First-principles data

1. Mg2CdZnO4 (space group No. 6): WC calculated smallest direct gap 1.406 eV